r2SCAN+SOC predicts that boron replacing carbon (B_C) in Mo2PtC (#164) (1 in 9) has a DOS near EF (about ±0.4 eV) of 0.667 states/eV per atom. PBEsol predicts that CaRuB (#129) has a DOS near EF (about ±0.4 eV) of 0.592 states/eV per atom, a Hill shear modulus of 27.84 GPa, a Hill Young's modulus EH of 67.09 GPa, an elastic constant C13 of 6.24 GPa, an elastic constant C33 of 36.92 GPa and an elastic constant C44 of 10.09 GPa. TM gives neutral antisite iridium on the platinum sublattice (Ir_Pt) in LaIr3Pt2 (#191) (36-atom cell, from the pure elements) (remark: doubtful: it includes the strain energy of another functional's geometry) a ΔEf of 0.73 eV. BEEF-vdW gives the (1 0 1) surface plane of Nb4VGa3 (#140) (4.4 Å film) a DOS near EF (about ±0.2 eV) of 0.795 states/eV per atom. HSE06 gives LaPdAuAg (#160) a calculated bandgap energy of 0.00 eV. GAM gives Cu2SiO3 (#36) (remark: doubtful: it includes the strain energy of another functional's geometry) a heat of formation of -1.32 eV atom⁻¹. PBEsol predicts that Co5PtNi2 (#8) has a V/N of 11.1 Å³ per atom. HSE06 predicts that Zr2IrCo (#63) has a heat of formation of -0.56 eV atom⁻¹. LDA gives a (110) slab of MgCo3Al2 (about 8 Å thick, with Tl for the outermost Al) (remark: doubtful) a work function of 4.10 eV. r2SCAN gives a (110) slab of Fe5O8 (about 10 Å thick) a magnetic moment per atom of 1.23 μB/atom. r2SCAN predicts that a neutral gallium vacancy (V_Ga) (site 2 of 3) in La2Ir3AgGa4 (#115) (30-atom cell, from the pure elements) has a ΔEf of 2.10 eV. r2SCAN gives tungsten replacing tantalum (W_Ta) in L12 TaIr3 (1 in 8) a substitution energy E_sub of 1.69 eV. r2SCAN+rVV10 predicts that MnCoNiSe3 (#11) (remark: doubtful) has an average interlayer distance d of 6.059 angstrom. rSCAN gives a neutral arsenic vacancy (V_As) in IrAsTe (#31) (24-atom cell, from the pure elements) (remark: doubtful: it includes the strain energy of another functional's geometry) a ΔEf of 3.49 eV. r2SCAN gives ZnMnSiO5 (#2) (remark: not the ground state) a unit-cell edge length a of 5.117 angstrom, a cell length b of 5.298 angstrom and a c-axis lattice parameter of 6.936 angstrom. PBEsol+DMFT predicts that PdNi3 (R-3m) has a highest long-lived on-site d-electron moment in the paramagnetic (PM) phase of 0.449 μB, a largest instantaneous d-electron local moment of 1.054 μB and a m*/m_band of 2.603. r2SCAN predicts that Hf4Zr2CN5 (#12) has a unit-cell edge length a of 5.588 angstrom, a cell length b of 9.719 angstrom and a c-axis lattice parameter of 5.586 angstrom. r2SCAN+rVV10 gives copper replacing iron (Cu_Fe) in double perovskite Ba2FeWO6 (#225) (1 in 4) (remark: doubtful: the run may have ended in a false, metastable or unconverged electronic or spin state) a substitution energy E_sub of 1.41 eV. r2SCAN gives a neutral Zr vacancy (site 2 of 3) in Hf3Zr3Ti2N8 (Cm) (48-atom cell) a DOS near EF (about ±0.4 eV) of 0.316 states/eV per atom. optPBE-vdW gives Ag4MnCoAl2S8 (C2) a magnetic moment per atom of 0.39 μB/atom. PBEsol predicts that the (10-10) surface plane of lithium indium diselenide (#166) (5.6 Å film) has a conduction band minimum below the vacuum level of 4.16 eV. r2SCAN predicts that gallium replacing silicon (Ga_Si) (site 7 of 7) in GeSi13 (#8) (1 in 65) has a unit-cell edge length a of 6.687 angstrom, a cell length b of 27.05 angstrom, a c-axis lattice parameter of 3.855 angstrom, a mean dopant–neighbour distance over the 4 closest atoms of 2.399 angstrom and a relative variation of the volume per atom of 0.169 %. HSE06 predicts that the (1 0 0) surface plane of CoTi2Si2 (#127) (11.8 Å film) (remark: doubtful: it includes the strain energy of another functional's geometry) has a surface energy γ of 2.53 J/m^2. r2SCAN predicts that Bi substituting for Pb (site 2 of 2) in LiIrPb2O6 (R3) (1 in 8) has a substitution energy E_sub of -0.40 eV.